Computed values

Al2 In1 P3 (space group P6_322) / PET-OMAD-S (machine-learned potential) / volume: 17.6 Å³/atom